Computed values

| compound | symmetry | system | method | work function [eV] | observed |
|---|---|---|---|---|---|
| A15 Ta3Sb | - | (221)-oriented surface | r2SCAN | 3.88 | - |
| Hf3ZrN4 | P63/mmc | (10-10) surface | r2SCAN | 2.78 | - |
| HoIr | Pm-3m | (110)-oriented surface | r2SCAN | 3.84 | - |
| LaPd | Cmcm | (101)-oriented surface | r2SCAN | 2.82 | - |
| Pd13B2 | P-1 | (110) surface | r2SCAN | 4.53 | - |
| CaMg2Pt | Cmcm | (041)-oriented surface | r2SCAN | 3.18 | - |
| HfPd7P2 | I4/mmm | (116)-oriented surface | r2SCAN | 4.90 | - |
| W7Mo | R-3m | (01-11)-oriented surface | PBEsol | 4.35 | - |
| ScTi2N2 | R-3m | (01-15)-oriented surface | r²SCAN+rVV10 | 3.55 | - |
| Ti2VPd | Fm-3m | (331) surface | r2SCAN | 3.91 | - |
| W5Mo3 | P4/mmm | (104)-oriented surface | r2SCAN | 4.71 | - |
| Yb5Si3 | I4/mcm | (102) surface | r2SCAN | 3.22 | - |
| SrAl12 | I4/mmm | (310)-oriented surface | r2SCAN | 3.98 | - |
| WRu2Be | Fm-3m | (110)-oriented surface | r2SCAN | 4.87 | - |
| HfZr5Si4 | P4/m | (201) surface | r2SCAN | 4.01 | - |
| La6Ir3Ga | P21/m | (20-1)-oriented surface | r2SCAN | 2.98 | - |
| Zr9O2N4 | P-3c1 | (11-23)-oriented surface | r2SCAN | 3.59 | - |
| PdAl4Si | R-3m | (01-12)-oriented surface | r2SCAN | 4.08 | - |
| Co2TiGe | Fm-3m | (211)-oriented surface | r2SCAN | 3.90 | - |
| orthorhombic PtSi | Pnma | (210) surface | r²SCAN+rVV10 | 5.28 | PtSi (Pnma): work function 5.4 eV (approximate mid-value of reported values) |
| CaPd4As2 | P42/mnm | (100)-oriented surface | r2SCAN | 3.33 | - |
| Ta5Nb5Mo2 | C2/m | (31-3)-oriented surface | r2SCAN | 4.64 | - |
| Nd2Rh4In3 | C2/m | (20-1)-oriented surface | r2SCAN | 2.80 | - |
| ZrMoN2 | Pnma | (012) surface | r2SCAN | 3.83 | - |